formula  symmetry  theory  result
InSnTe$_2$  I4$_1$/amd  DFT (r2SCAN)  magnetic moment per atom 0.00 μB/atom
ThO$_2$ (thoria)  Fm$\bar{3}$m  r2SCAN, averaged at 300 K  average effective mass of holes 1.30 mₑ
Al$_2$Te$_5$  C2/m  r2SCAN+rVV10  average electron effective mass 0.45 mₑ
Ca$_3$La$_2$Zn$_5$Se$_4$  R$\bar{3}$m  DFT (r2SCAN)  mass density 5.28 g/cm^3; formation energy with respect to competing phases 30 meV per atom; cohesion energy 3.69 eV per atom; N(E$_F$) 0.37 per eV per atom
Na$_2$HgSiTe$_4$  I$\bar{4}$2m  hybrid DFT (HSE06)  calculated lowest direct bandgap 0.87 eV
lithium zinc vanadate  Cmcm, no. 63  r2SCAN, of the electrons alone, at long wavelengths  refraction index 1.926; optical anisotropy Δn 0.248
YCrS$_3$  Pnma  DFT (r2SCAN)  average electron effective mass 0.54 mₑ
NaGeH(OH)  R-3m  hybrid DFT (HSE06)  calculated lowest direct bandgap 2.04 eV